crystal	space group	system	method	remark	CBM depth below vacuum [eV]
rock salt LaAs(001) slab	Fm3̄m, No. 225	9.3 Å thin film	PW91+SOC	-	3.61
CdSrGeTe₄(100) slab	P4̄2m, No. 111	4.2 Å thin film	PBEsol+D3	-	3.88
SrF₂	-	slab model of the (110) surface, ~8 Å thick, outermost Sr replaced by Ca	optB88-vdW	-	1.46
Ga₂TeSe	P3m1, No. 156	nanosheet, 1 ML	HSE06@PBE	doubtful	3.50